Calculated properties

When an In atom (bonded to 5 O; 3.38 Å from the defect) at an O vacancy holding one H (charge -1; as H on metal; the missing O was bonded to 2 In and 2 Ga; nearest metals Ga at 2.3 Å, In at 2.3 Å, Ga at 2.5 Å, In at 2.7 Å and Ga at 2.8 Å) in indium gallium oxide (amorphous, 1 In per 1 Ga) is calculated with DFT-r2SCAN (remark: not checked against measurements; a learned potential made the glass; it may ionize in a larger cell; metals trap two of the electrons, and in HSE06 such forms are almost never as stable as charge +1; without the cell's charged background, about 0.2 eV higher per unit of positive charge; with the core hole its sign may differ), the initial-state contribution to the In 1s binding energy shift from the average over In atoms in the defect-free film is 0.20 eV and the In 1s BE shift (initial state only, same atom, defective minus pristine) is 0.04 eV.

We ran DFT-r2SCAN on an In atom (with a share of the trapped electrons; neighbours O at 2.19 and 2.22 Å; nearest metal Ga at 3.28 Å; 2.49 Å from the defect) at an O vacancy holding one H (charge -1; as H on metal; the missing O was bonded to 1 In and 2 Ga; nearest metals Ga at 1.8 Å, Ga at 2.0 Å, In at 2.5 Å, Zn at 3.3 Å and Ga at 3.4 Å) in amorphous 1:4:1 indium-gallium-zinc oxide (remark: not checked against measurements; a learned potential made the glass; it may ionize in a larger cell; metals trap two of the electrons, and in HSE06 such forms are almost never as stable as charge +1; without the cell's charged background, about 0.2 eV higher per unit of positive charge; with the core hole its sign may differ) and found that its initial-state contribution to the In 1s binding energy shift from the average over In atoms in the defect-free film is -0.39 eV and its In 1s BE shift (initial state only, same atom, defective minus pristine) is -0.54 eV.

When an In atom (bonded to 5 O; 3.98 Å from the defect) at an O vacancy (charge +2; the missing O was bonded to 4 In; nearest metals In at 2.2 Å, In at 2.3 Å, In at 2.4 Å, In at 2.8 Å and Zn at 3.2 Å) in indium zinc oxide (amorphous, 1 In per 1 Zn) is calculated with DFT-r2SCAN (remark: not checked against measurements; a learned potential made the glass; without the cell's charged background, about 0.2 eV higher per unit of positive charge; with the core hole its sign may differ), the initial-state contribution to the In 1s binding energy shift from the average over In atoms in the defect-free film is 0.55 eV and the In 1s BE shift (initial state only, same atom, defective minus pristine) is 0.02 eV.

When an In atom (bonded to 4 O; to 5 O without the defect; 3.07 Å from the defect) at an O vacancy (charge +2; the missing O was bonded to 4 In; nearest metals In at 2.2 Å, In at 2.5 Å, In at 2.6 Å, In at 2.7 Å and In at 3.1 Å) in amorphous 3:1:1 indium-gallium-zinc oxide is calculated with DFT-r2SCAN (remark: not checked against measurements; a learned potential made the glass; without the cell's charged background, about 0.2 eV higher per unit of positive charge; with the core hole its sign may differ), the initial-state contribution to the In 1s binding energy shift from the average over In atoms in the defect-free film is 0.19 eV and the In 1s BE shift (initial state only, same atom, defective minus pristine) is -0.07 eV.

We ran DFT-r2SCAN on an In atom (neighbours O at 2.07, 2.11, 2.12, 2.22 and 2.52 Å; nearest metal Zn at 3.02 Å; 3.57 Å from the defect) at an O vacancy (charge +2; the missing O was bonded to 3 In and 1 Zn; nearest metals In at 2.1 Å, In at 2.4 Å, In at 2.7 Å, Zn at 2.8 Å and Zn at 3.4 Å) in amorphous 2:1:3 indium-gallium-zinc oxide (remark: not checked against measurements; a learned potential made the glass; includes a lasting rearrangement of the glass; without the cell's charged background, about 0.2 eV higher per unit of positive charge; with the core hole its sign may differ) and found that its initial-state contribution to the In 1s binding energy shift from the average over In atoms in the defect-free film is 0.57 eV and its In 1s BE shift (initial state only, same atom, defective minus pristine) is 0.32 eV.

We ran DFT-r2SCAN on an In atom (bonded to 5 O; to 6 O without the defect; 2.49 Å from the defect) at an O vacancy (charge 0; the missing O was bonded to 2 In and 1 Ga; nearest metals Ga at 1.5 Å, In at 2.4 Å, In at 2.5 Å, Zn at 2.9 Å and Ga at 2.9 Å) in amorphous In-Ga-Zn oxide (In:Ga:Zn = 2:3:1) (remark: not checked against measurements; a learned potential made the glass; with the core hole its sign may differ) and found that its initial-state contribution to the In 1s binding energy shift from the average over In atoms in the defect-free film is 0.11 eV and its In 1s BE shift (initial state only, same atom, defective minus pristine) is 0.31 eV.

When an In atom (bonded to 5 O; 3.51 Å from the defect) at an O vacancy holding one H (charge -1; as H on metal; the missing O was bonded to 2 In and 1 Ga; nearest metals Ga at 1.9 Å, In at 2.3 Å, In at 2.3 Å, In at 3.3 Å and In at 3.5 Å) in amorphous 3:2:1 indium-gallium-zinc oxide is calculated with DFT-r2SCAN (remark: not checked against measurements; a learned potential made the glass; it may ionize in a larger cell; metals trap two of the electrons, and in HSE06 such forms are almost never as stable as charge +1; without the cell's charged background, about 0.2 eV higher per unit of positive charge; with the core hole its sign may differ), the initial-state contribution to the In 1s binding energy shift from the average over In atoms in the defect-free film is 0.25 eV and the In 1s BE shift (initial state only, same atom, defective minus pristine) is 0.19 eV.

We ran DFT-r2SCAN on an In atom (neighbours O at 2.10, 2.13, 2.16, 2.16, 2.22 and 2.54 Å; nearest metal In at 3.13 Å; 2.95 Å from the defect) at interstitial H (charge +1; as a hydroxyl; nearest metals In at 2.6 Å, Zn at 2.6 Å, In at 2.7 Å, In at 2.7 Å and In at 3.0 Å) in indium zinc oxide (amorphous, 2 In per 1 Zn) (remark: not checked against measurements; a learned potential made the glass; includes a lasting rearrangement of the glass; without the cell's charged background, about 0.2 eV higher per unit of positive charge; with the core hole its sign may differ) and found that its initial-state contribution to the In 1s binding energy shift from the average over In atoms in the defect-free film is 0.00 eV and its In 1s BE shift (initial state only, same atom, defective minus pristine) is 0.24 eV.

We ran DFT-r2SCAN on an In atom (with a share of the trapped electrons; neighbours O at 2.18, 2.21, 2.21, 2.25 and 2.36 Å; nearest metal In at 2.89 Å; 3.93 Å from the defect) at interstitial H (charge -1; as a hydroxyl; nearest metals In at 2.6 Å, In at 2.7 Å, In at 2.8 Å, Zn at 3.2 Å and In at 3.2 Å) in amorphous 4:1:1 indium-gallium-zinc oxide (remark: not checked against measurements; a learned potential made the glass; it may ionize in a larger cell; metals trap two of the electrons, and in HSE06 such forms are almost never as stable as charge +1; without the cell's charged background, about 0.2 eV higher per unit of positive charge; with the core hole its sign may differ) and found that its initial-state contribution to the In 1s binding energy shift from the average over In atoms in the defect-free film is 0.47 eV and its In 1s BE shift (initial state only, same atom, defective minus pristine) is 0.29 eV.

We ran DFT-r2SCAN on an In atom (bonded to 6 O; to 5 O without the defect; 3.58 Å from the defect) at an O vacancy (charge +2; the missing O was bonded to 2 In and 1 Ga; nearest metals Ga at 1.9 Å, In at 2.5 Å, In at 2.8 Å, In at 3.2 Å and In at 3.6 Å) in indium gallium oxide (amorphous, 2 In per 1 Ga) (remark: not checked against measurements; a learned potential made the glass; includes a lasting rearrangement of the glass; without the cell's charged background, about 0.2 eV higher per unit of positive charge; with the core hole its sign may differ) and found that its initial-state contribution to the In 1s binding energy shift from the average over In atoms in the defect-free film is -0.17 eV and its In 1s BE shift (initial state only, same atom, defective minus pristine) is -0.09 eV.

We ran DFT-r2SCAN on an In atom (bonded to 6 O; 3.14 Å from the defect) at interstitial H (charge -1; as H on metal; nearest metals In at 1.8 Å, In at 1.9 Å, Ga at 2.8 Å, In at 3.1 Å and In at 3.4 Å) in indium gallium oxide (amorphous, 3 In per 1 Ga) (remark: not checked against measurements; a learned potential made the glass; usually not the lowest form at this charge; without the cell's charged background, about 0.2 eV higher per unit of positive charge; with the core hole its sign may differ) and found that its initial-state contribution to the In 1s binding energy shift from the average over In atoms in the defect-free film is -0.36 eV and its In 1s BE shift (initial state only, same atom, defective minus pristine) is -0.04 eV.

We ran DFT-r2SCAN on an In atom (neighbours O at 2.11, 2.11, 2.14, 2.15 and 2.28 Å; nearest metal Zn at 3.05 Å; 2.43 Å from the defect) at an O vacancy (charge +2; the missing O was bonded to 2 In and 2 Zn; nearest metals In at 2.4 Å, In at 2.4 Å, Zn at 2.5 Å, Zn at 2.5 Å and Zn at 2.8 Å) in amorphous In-Zn oxide (In:Zn = 1:2) (remark: not checked against measurements; a learned potential made the glass; includes a lasting rearrangement of the glass; without the cell's charged background, about 0.2 eV higher per unit of positive charge; with the core hole its sign may differ) and found that its initial-state contribution to the In 1s binding energy shift from the average over In atoms in the defect-free film is 0.41 eV and its In 1s BE shift (initial state only, same atom, defective minus pristine) is 0.35 eV.

When an In atom (bonded to 5 O; 3.29 Å from the defect) at an O vacancy holding one H (charge +1; as H on metal; the missing O was bonded to 1 In and 2 Ga; nearest metals Ga at 1.8 Å, Ga at 2.2 Å, In at 3.3 Å, In at 3.4 Å and Ga at 3.5 Å) in amorphous 1:2:1 indium-gallium-zinc oxide is calculated with DFT-r2SCAN (remark: not checked against measurements; a learned potential made the glass; without the cell's charged background, about 0.2 eV higher per unit of positive charge; with the core hole its sign may differ), the initial-state contribution to the In 1s binding energy shift from the average over In atoms in the defect-free film is -0.11 eV and the In 1s BE shift (initial state only, same atom, defective minus pristine) is 0.10 eV.

When an In atom (with a share of the trapped electrons; neighbours O at 2.12, 2.15 and 2.20 Å; nearest metal Zn at 2.73 Å; 4.56 Å from the defect) at interstitial H (charge -1; as a hydroxyl; nearest metals Zn at 2.4 Å, Zn at 2.6 Å, Zn at 2.7 Å, Zn at 2.9 Å and Zn at 3.0 Å) in indium zinc oxide (amorphous, 1 In per 5 Zn) is calculated with DFT-r2SCAN (remark: not checked against measurements; a learned potential made the glass; it may ionize in a larger cell; metals trap two of the electrons, and in HSE06 such forms are almost never as stable as charge +1; without the cell's charged background, about 0.2 eV higher per unit of positive charge; with the core hole its sign may differ), the initial-state contribution to the In 1s binding energy shift from the average over In atoms in the defect-free film is -0.17 eV and the In 1s BE shift (initial state only, same atom, defective minus pristine) is -0.03 eV.

We ran DFT-r2SCAN on an In atom (bonded to 6 O; 3.90 Å from the defect) at two interstitial H from a split H2 (charge 0; as one H on metal and a hydroxyl; the metals nearest to either H are In at 1.7 Å, Zn at 2.5 Å, Ga at 2.6 Å, In at 2.6 Å and Ga at 3.0 Å) in amorphous 2:1:1 indium-gallium-zinc oxide (remark: not checked against measurements; a learned potential made the glass; the structure isn't a minimum in HSE06; with the core hole its sign may differ) and found that its initial-state contribution to the In 1s binding energy shift from the average over In atoms in the defect-free film is -0.06 eV and its In 1s BE shift (initial state only, same atom, defective minus pristine) is -0.14 eV.

We ran DFT-r2SCAN on an In atom (bonded to 5 O; 3.52 Å from the defect) at an O vacancy holding two H (charge +2; as one H on metal and a hydroxyl; the missing O was bonded to 3 In; nearest metals In at 2.0 Å, In at 2.3 Å, In at 2.7 Å, Zn at 2.8 Å and In at 3.5 Å) in indium zinc oxide (amorphous, 5 In per 1 Zn) (remark: not checked against measurements; a learned potential made the glass; without the cell's charged background, about 0.2 eV higher per unit of positive charge; with the core hole its sign may differ) and found that its initial-state contribution to the In 1s binding energy shift from the average over In atoms in the defect-free film is 0.05 eV and its In 1s BE shift (initial state only, same atom, defective minus pristine) is 0.07 eV.

We ran DFT-r2SCAN on an In atom (bonded to 5 O; 3.50 Å from the defect) at an O vacancy (charge +2; the missing O was bonded to 2 In and 1 Ga; nearest metals Ga at 2.1 Å, In at 2.4 Å, In at 2.4 Å, Zn at 2.9 Å and In at 3.5 Å) in amorphous 10:1:1 indium-gallium-zinc oxide (remark: not checked against measurements; a learned potential made the glass; without the cell's charged background, about 0.2 eV higher per unit of positive charge; with the core hole its sign may differ) and found that its initial-state contribution to the In 1s binding energy shift from the average over In atoms in the defect-free film is 0.09 eV and its In 1s BE shift (initial state only, same atom, defective minus pristine) is -0.07 eV.

When an In atom (bonded to 6 O; 2.76 Å from the defect) at interstitial H (charge -1; as H on metal; nearest metals In at 1.7 Å, In at 2.2 Å, In at 2.6 Å, In at 2.8 Å and In at 2.9 Å) in amorphous In2O3 is calculated with DFT-r2SCAN (remark: not checked against measurements; a learned potential made the glass; usually not the lowest form at this charge; without the cell's charged background, about 0.2 eV higher per unit of positive charge; with the core hole its sign may differ), the initial-state contribution to the In 1s binding energy shift from the average over In atoms in the defect-free film is -0.35 eV and the In 1s BE shift (initial state only, same atom, defective minus pristine) is -0.04 eV.

We ran DFT-r2SCAN on an In atom (neighbours O at 2.02, 2.16, 2.18, 2.20, 2.26 and 2.51 Å; nearest metal Ga at 3.11 Å) in amorphous In-Ga oxide (In:Ga = 1:2) (defect-free, quenched sample 5) (remark: not checked against measurements; a learned potential made the glass) and found that its initial-state contribution to the In 1s binding energy shift from the average over In atoms in the defect-free film is 0.07 eV.

We ran DFT-r2SCAN on an In atom (bonded to 5 O and 1 H; to 6 O without the defect; 1.91 Å from the defect) at an O vacancy holding two H (charge 0; as two H on metals; the missing O was bonded to 2 In and 2 Zn; nearest metals Zn at 1.8 Å, In at 2.2 Å, In at 2.4 Å, Zn at 2.6 Å and Ga at 3.3 Å) in amorphous 1:1:2 indium-gallium-zinc oxide (remark: not checked against measurements; a learned potential made the glass; with the core hole its sign may differ) and found that its initial-state contribution to the In 1s binding energy shift from the average over In atoms in the defect-free film is 0.45 eV and its In 1s BE shift (initial state only, same atom, defective minus pristine) is 0.28 eV.

We ran DFT-r2SCAN on an In atom (bonded to 6 O; 3.63 Å from the defect) at interstitial H (charge -1; as a hydroxyl; nearest metals Zn at 2.4 Å, In at 2.4 Å, Zn at 2.4 Å, In at 2.5 Å and Zn at 2.9 Å) in amorphous In-Ga-Zn oxide (In:Ga:Zn = 5:1:6) (remark: not checked against measurements; a learned potential made the glass; the structure isn't a minimum in HSE06; it may ionize in a larger cell; metals trap two of the electrons, and in HSE06 such forms are almost never as stable as charge +1; without the cell's charged background, about 0.2 eV higher per unit of positive charge; with the core hole its sign may differ) and found that its initial-state contribution to the In 1s binding energy shift from the average over In atoms in the defect-free film is -0.33 eV and its In 1s BE shift (initial state only, same atom, defective minus pristine) is 0.01 eV.